## cubic diamond (carbon), complex formed by substitutional Be and substitutional Sn, global-minimum configuration found for each charge state
HSE06 results
ΔEf (q = +1, EF = E_VBM) at a hydrostatic volume change ΔV/V0 = -1.5%: 680 meV
ΔEf (q = +1, EF = E_VBM) at a hydrostatic volume change ΔV/V0 = +1.5%: -665 meV
strain-induced change in formation energy of the defect in charge state +1 with the Fermi level at the valence band maximum, most favourable orientation, (001) biaxial strain of -2%: 1652 meV
strain-induced change in formation energy of the defect in charge state +1 with the Fermi level at the valence band maximum, most favourable orientation, (001) biaxial strain of +2%: -1378 meV
strain-induced shift in formation energy for the lowest-energy defect orientation, uniaxial stress along [110], -1% strain, q = +1, EF = E_VBM: 316 meV
strain-induced shift in formation energy for the lowest-energy defect orientation, uniaxial stress along [110], +1% strain, q = +1, EF = E_VBM: -477 meV

## reaction HCOOH* → HCO* + OH* on Ru(10-15) precovered with 1.8 (EtCp) per nm², simulation cell of 1.69 nm² in the surface plane
rev-vdW-DF2 results
remark: this method missed its lab check on clean surfaces' barriers; an adsorbed state may be short-lived
ETS − EIS, with the adsorbed reactant as initial state: 0.53 eV

## wurtzite GaN with 8.33% of the anions replaced by P, Ga48P4N44 periodic cell, no epitaxial constraint, relaxed lattice, free of domain walls
r²SCAN results
remark: the same calculation in r2SCAN+rVV10 missed its lab check
piezoelectric charge coefficient (d33): 2.3 pm/V
piezoelectric charge coefficient (d31): -1.2 pm/V
piezoelectric charge coefficient (d15): -2.6 pm/V
d33,f with in-plane substrate clamping, along c: 1.74 pm/V

## TaSi2 (P6222), dissolved K, rich limits set by the pure elements or spontaneous vacancies, ignoring other compounds
RPBE on r²SCAN geometries results
remark: the same calculation in r2SCAN missed its lab check
equilibrium activation energy for diffusion by the Si vacancy mechanism, relative to its most stable site (Ta-rich limit): 1.71 eV
equilibrium activation energy Q for diffusion via Si vacancies in the Si-rich limit, measured from its lowest-energy site: 3.56 eV

## an extra Cl atom in amorphous W64B20N16, mean over cells, no tunneling
r²SCAN + harmonic transition-state theory results
remark: not checked against measurements; a most stable site has a host atom moved to another place, and a lower one may have been missed; an unconverged hop may be higher; mostly host atoms move at a saddle, so the prefactor is poor; leaves out a cell with no converged saddle; for H in metallic glasses such barriers are mostly above the measured ones; a learned potential made the glass; may be off by several orders of magnitude
diffusion coefficient at 25 °C as log₁₀(D/(m²/s)): -84.8
diffusion coefficient at 100 °C as log₁₀(D/(m²/s)): -69.2
diffusion coefficient at 400 °C as log₁₀(D/(m²/s)): -41.6

## hydroxylated monoclinic ZrO2(001), with 7.5 bridging OH per nm², surface O atom (bonded to H and 2 Zr, and to Hf of the adsorbate; level with the adsorbate-free surface's top heavy atom) beside the adsorbed product of the step O-H* + Hf(NMe2)4 → O-Hf(NMe2)3* + HNMe2, coverage 0.93 per nm²
HSE06 ΔSCF on r²SCAN+rVV10 geometries results
remark: its lab check passed, but had no case like this; the product may have lower forms
binding energy Eb of the oxygen 1s level with respect to the vacuum level of the surface without adsorbates (calibrated to one measured line): 536.97 eV
XPS chemical shift of O 1s from the substrate component: 1.92 eV

## 4H-carborundum, complex formed by a Mg atom occupying a Si lattice site and F in an interstitial position, 4H polytype, charge 0, spin 1/2, on the quasi-cubic site of Si, about Cs symmetry, nucleus: Si with 4 C at 1.85 to 1.90 Å, 1.85 Å from the atom with the most spin, mean of 2 alike
HSE06 results
net unpaired spin inside the atomic Voronoi polyhedron: -0.001 electrons
s-projected spin magnetization within the atom's PAW sphere: -0.003 electrons
spin-up minus spin-down p occupation in the atom's PAW sphere: -0.009 electrons
d-projected spin magnetization within the atom's PAW sphere: 0.008 electrons

## beta-Ga2O3 (C2/m), Be on Ga's site next to a vacancy of O, charge 0, spin 1/2, on the Ga site with 4 O at a mean 1.84 Å and the O site with 3 Ga at a mean 1.91 Å, about Cs symmetry, nucleus: O with 4 Ga at 1.88 to 2.07 Å, 2.06 Å from the atom with the most spin
PBEsol on HSE06 geometries results
remark: this charge is never the stable one
¹⁷O A_iso: -128 MHz
¹⁷O dipolar hyperfine coupling T (A∥ = a_iso + 2T): -7.71 MHz
¹⁷O quadrupole coupling constant: -2.63 MHz
net unpaired spin inside the atomic Voronoi polyhedron: 0.068 electrons

## monoclinic hafnium(IV) oxide (P21/c, No. 14), complex formed by an Y atom occupying a Hf lattice site and Cu in an interstitial position, global-minimum configuration found for each charge state
DD-r²SCAN results
remark: the supercell may bias an open shell's anisotropy; not checked against measurements
lowest eigenvalue of the elastic dipole tensor in charge state +1, with the Fermi level at the VBM (positive for lattice expansion): 10.0 eV
middle principal elastic dipole moment at charge +1, Fermi level at VBM (sign convention: positive expands the crystal): 16.5 eV
largest principal elastic dipole component, q = +1, Fermi level referenced to and set at the VBM (positive sign for lattice dilation): 24.5 eV

## ordered Hf0.5Zr0.5O2 (Pc, No. 7), complex formed by an Al atom occupying a Zr lattice site and a La atom occupying a Hf lattice site, polar orthorhombic phase, Hf and Zr in alternate (001) planes, charge -1, spin 1/2, about C1 symmetry, nucleus: Hf with 7 O at 2.05 to 2.20 Å, 3.27 Å from the atom with the most spin
DD-PBE0 on HSE06 geometries results
remark: this charge is never the stable one
net unpaired spin inside the atomic Voronoi polyhedron: -0.004 electrons

## Si0.5Ge0.5(100)-(2×1), with one Cl on each dimer atom, etch step (*Ge)(*Si)SiCl2 + HCl(g) → (*Ge)SiCl3 + *SiH (HCl breaking the Si-Si back bond; once the site has reacted with 1 HCl), 1.22 nm² cell
HSE06-D3(BJ)//r²SCAN+rVV10 results
remark: not checked against measurements; includes the strain of a crowded layer; one random arrangement of the alloy; other bonds change too
energy of reaction (infinitely separated reactants to product): -0.64 eV

## a-InGaO (In:Ga = 1:5), Ga atom (bonded to 5 O; 3.56 Å from the defect) at an O vacancy (charge +2; the missing O was bonded to 3 Ga; nearest metals Ga at 2.1 Å, Ga at 2.5 Å, Ga at 2.8 Å, Ga at 3.1 Å and Ga at 3.2 Å)
HSE06 on r²SCAN geometries results
remark: such values missed their lab check; a learned potential made the glass
C_Q (e²qQ/h) of ⁷¹Ga: -24.2 MHz